Calculated properties

Compound & Space group & Functional & Result \\
\hline
Ag$_{2}$AuZn$_{8}$ & C2/m, #12 & r²SCAN & field gradient Vzz (Au) 25.8 ×10²¹ V/m²; field gradient's asymmetry (Au) 0.49; quadrupole coupling size (Au) 341 MHz; highest NQR line (Au) 177 MHz \\
Rb$_{2}$HgHfI$_{6}$ & R$\bar{3}$, #148 & r2SCAN+rVV10 & field gradient Vzz (Hg) 7.99 ×10²¹ V/m²; field gradient's asymmetry (Hg) 0.00 \\
Sc$_{3}$PtIn$_{2}$ & Cmmm, #65 & r²SCAN & field gradient Vzz (Pt) -13.5 ×10²¹ V/m²; field gradient's asymmetry (Pt) 0.64 \\
HfNi$_{5}$Pt$_{6}$ & Cmmm, #65 & r²SCAN & field gradient Vzz (Hf) -9.60 ×10²¹ V/m²; quadrupole coupling size (Hf) 782 MHz; highest NQR line (Hf) 162 MHz \\
BaAuSb & P-6m2 & r2SCAN+rVV10 & field gradient Vzz (Au) 44.6 ×10²¹ V/m²; field gradient's asymmetry (Au) 0.00 \\
Sc$_{2}$Pt$_{2}$Sn & C2/c, #15 & r²SCAN & field gradient Vzz (Pt) 32.9 ×10²¹ V/m²; field gradient's asymmetry (Pt) 0.26 \\
LaScPt2Al & I-4m2 & r²SCAN & field gradient Vzz (Pt) 33.7 ×10²¹ V/m²; field gradient's asymmetry (Pt) 0.63 \\
Ca$_{2}$PtIn & Amm2, #38 & r²SCAN & field gradient Vzz (Pt) -17.3 ×10²¹ V/m²; field gradient's asymmetry (Pt) 0.94 \\
HgNiO$_{2}$ & R$\bar{3}$m, #166 & r2SCAN+U & field gradient Vzz (Hg) -74.1 ×10²¹ V/m²; field gradient's asymmetry (Hg) 0.00; quadrupole coupling size (Hg) 694 MHz; highest NQR line (Hg) 347 MHz \\
La$_{4}$IrSn$_{8}$ & Pmm2, #25 & r²SCAN & field gradient Vzz (Ir) 2.44 ×10²¹ V/m²; field gradient's asymmetry (Ir) 0.80; quadrupole coupling size (Ir) 48.2 MHz; highest NQR line (Ir) 26.5 MHz \\
Sc$_{4}$RhPd$_{2}$Au & R$\bar{3}$m, #166 & r²SCAN & field gradient Vzz (Au) -0.39 ×10²¹ V/m²; field gradient's asymmetry (Au) 0.00; quadrupole coupling size (Au) 5.17 MHz; highest NQR line (Au) 2.59 MHz \\
Ag3AuIn2 & Cmmm & r²SCAN & field gradient Vzz (Au) -3.86 ×10²¹ V/m²; field gradient's asymmetry (Au) 0.42; quadrupole coupling size (Au) 51.0 MHz; highest NQR line (Au) 26.2 MHz \\
potassium hexafluoroiridate(IV) & P$\bar{3}$m1, #164 & r²SCAN & field gradient Vzz (Ir) 44.0 ×10²¹ V/m²; field gradient's asymmetry (Ir) 0.00 \\
ErPt$_{2}$Si$_{2}$ & I4/mmm, #139 & r²SCAN & field gradient Vzz (Pt) -3.82 ×10²¹ V/m²; field gradient's asymmetry (Pt) 0.00; field gradient Vzz (Si) -0.15 ×10²¹ V/m² \\
Zr$_{6}$IrC$_{4}$ & Cmcm, #63 & r²SCAN & field gradient Vzz (Ir) -31.7 ×10²¹ V/m²; field gradient's asymmetry (Ir) 0.59; quadrupole coupling size (Ir) 626 MHz; highest NQR line (Ir) 331 MHz \\
RhPd$_{2}$Pt$_{2}$ & R$\bar{3}$m, #166 & r²SCAN & field gradient Vzz (Pt) 1.51 ×10²¹ V/m²; field gradient's asymmetry (Pt) 0.00 \\